Simulation summary

Q: What does GGA-PBE give for Mg2ZnCdSn4O12 [No. 6]?
A: The formation energy is -1.72 eV atom⁻¹.

Q: What does MACE-MPA-0 (machine-learned potential) give for 2-MnP4 [No. 2]?
A: The formation energy is -0.37 eV atom⁻¹.

Q: What does DFT-LDA give for CsKH2F4 [No. 97]?
A: The formation energy is -2.49 eV atom⁻¹.

Task: estimate the GGA-PBE result for Pb5S3Se2 [R-3m] (remark: doubtful: it includes the strain energy of another functional's geometry).
Answer: formation energy -0.56 eV atom⁻¹